Calculated properties

At the PBEsol level, a KBH₄(001) slab [P4₂/nmc] (13.0 Å thick layer) shows an ionization potential (IP) of 6.6 eV.

According to HISS, a MgMnF₄(001) slab [C2/c] (3.6 Å thick layer) has an ionization potential (IP) of 8.7 eV.

According to HSE06, a CoPtNi₂Si₅(112̄0) slab [P3m1] (7.5 Å thick layer) has a calculated band gap E_g of 0.0 eV.

At the PBEsol level, Al substituting for Cr in NbWCrN3 [Cm] (1 in 4) shows an a-axis lattice constant of 4.995 angstrom, a b lattice parameter of 2.900 angstrom, a unit-cell parameter c of 8.244 angstrom, an average of the 5 shortest interatomic distances from the doping site of 2.037 angstrom and a volumetric strain based on volume per atom of -2.143 %.

At the HSE06 level, Ni₃CoPt₂ [Pm] shows a net magnetization of 0.9 μ_B/atom.

According to BEEF-vdW, a KMnF₄(010) slab [P2₁/c] (11.5 Å thick layer) has a highest spin moment of any atom of 3.696 Bohr magnetons.

According to HSE06, an yttrium-on-strontium substitution (12-fold site) in Sr₂Ta₂O₇ [Cmcm] (site fraction 1/8) has a calculated width of the largest electronic gap close to E_F of 4.393 eV and a calculated electronic gap between occupied and empty levels of 0.000 eV. Measurements on undoped Sr2Ta2O7 (Cmcm) find a band gap of 4.5 eV.

According to SOGGA, a (001) film of VMo (about 12 Å thick ({100} on the underlying cubic axes), with Re for the outermost Mo) has an electronic DOS in a window of about ±0.2 eV centered on the Fermi energy of 1.068 states/eV per atom.

At the r2SCAN+D3(BJ)-ATM level, a sheet of ZrTeS4 shows an ionization potential (IP) of 6.2 eV.

According to LDA, a neutral antimony vacancy defect in RbAlSbH [R3m] (32-atom simulation cell, with respect to the elemental phases) (remark: doubtful: it includes the strain energy of another functional's geometry) has a formation enthalpy of 3.3 eV.

According to PET-OMat-S (machine-learned potential), Rh₂Pt₄In₇Sn [Pm] has an isotropic aggregate V_S of 1.589 km s⁻¹ and a Debye temperature from elastic wave velocities of 191.9 K.

According to vdW-DF-cx, an iron-on-silicon substitution in ZnSiO₃ ilmenite (site fraction 1/8) has a total spin moment m_s of the cell of 2 Bohr magnetons and a highest spin moment of any atom of 1.684 Bohr magnetons.

According to HSE06, Y substituting for Sr in Ba5Sr4Ca4 [P-1] (1 in 8) has a ΔE_sub of 0.8 eV.

According to HSE06, a NaFeGe₂O₆ pyroxene(001) slab (10.5 Å thick layer) (remark: not the ground state) has an EA of 5.5 eV.

At the r²SCAN level, V2CrCo [P4/mmm] (remark: doubtful) shows an a-axis lattice constant of 2.909 angstrom, a unit-cell parameter c of 5.719 angstrom, a density of 7.304 g/cm3, a ⟨d_NN⟩ of 2.500 angstrom and a V–neighbour distance averaged over the 14 closest atoms of 2.671 angstrom.

At the PBEsol level, a manganese-on-tungsten substitution in ordered W₀.₅Mo₂.₅Al [P4̄m2] (site fraction 1/4) shows a ΔE_sub of 0.3 eV.

According to HISS, a neutral native zirconium interstitial in ZrSnS₃Se [Pmn2₁] (24 atoms per supercell) (remark: doubtful: the moment doesn't fit the electron count, so bands are partly filled on this k-mesh) has a calculated electronic gap between occupied and empty levels of 0.000 eV, a total spin moment m_s of the cell of 1 Bohr magnetons and a highest spin moment of any atom of 0.131 Bohr magnetons.

At the HISS level, a CsCdTlCl₆(112̄0) slab [P312] (6.8 Å thick layer) shows a calculated lowest direct bandgap of 4.201 eV.

According to HSE06, a tungsten-on-scandium substitution (14-fold site) in Sc₄PtCu₂Ga [R3̄m] (site fraction 1/16) has a ΔE_sub of 3.1 eV.

According to vdW-DF3-opt1, a (110) slab of CaY₂Ru (about 10 Å thick, orientation given in the ordered crystal's axes, with strontium in place of the outermost calcium) has an electronic DOS in a window of about ±0.2 eV centered on the Fermi energy of 1.004 states/eV per atom.

According to r²SCAN, a neutral chlorine vacancy defect (site 2 of 2) in Fr₂AsCl₅ [I4mm] (32 atoms per supercell) has a mean outward NN displacement Δr around the defect of -0.208 angstrom and a maximum host-atom displacement of 0.314 angstrom.

According to MACE-MPA-0+D3(BJ) (machine-learned potential), a sulfur-on-nitrogen substitution in Ga₅NPAs₃ [Imm2] (site fraction 1/5) has a ΔE_sub of -2.2 eV.

According to LDA, neutral carbon at an interstitial site in Mg₂NiIn₈ [P4/mmm] (33 atoms per supercell) has an electronic DOS in a window of about ±0.4 eV centered on the Fermi energy of 0.419 states/eV per atom.

According to LDA, the (100) surface of Y2ScGe2 [P4/mbm] (10.9 Å film) (remark: doubtful: it includes the strain energy of another functional's geometry) has a surface formation energy of 1.7 J/m2.

According to r2SCAN+D3(BJ)-ATM+SOC, Si substituting for Sb in Y2Sb [I4/mmm] (1 in 10) has an electronic DOS in a window of about ±0.4 eV centered on the Fermi energy of 1.006 states/eV per atom.

According to MACE-MPA-0 (machine-learned potential), Mg₂Sc₂Pd₅Pt₇ [I4̄2m] has an isotropic aggregate V_S of 2.165 km s⁻¹ and a Debye temperature from elastic wave velocities of 286.5 K.

According to r²SCAN, K substituting for Ba in BaCaCdAs2 [Cmc21] (1 in 6) has a ΔE_sub of 2.1 eV.

According to PBEsol, a neutral ruthenium vacancy defect (site 1 of 2) in PbSnRu₂O₆ [R3] (30-atom simulation cell, with respect to the elemental phases) (remark: doubtful: a reported test of magnetic order or of stability may not show what is said of it) has a formation enthalpy of -0.6 eV.

At the HSE06 level, a CaZnSbH(112̄0) slab [R3m] (6.4 Å thick layer) shows an ionization potential (IP) of 4.7 eV.

At the LDA (VWN) level, MgYZn₄ [P6/mmm] shows an electronic DOS in a window of about ±0.4 eV centered on the Fermi energy of 0.488 states/eV per atom.

At the HSE06 level, Ba₂SiO₄ [P2₁/m] shows a closest atom–atom distance of 1.631 angstrom.

According to PBEsol, a Ca₂MgS₃(100) slab [Immm] (11.6 Å thick layer) has an EA of 2.8 eV.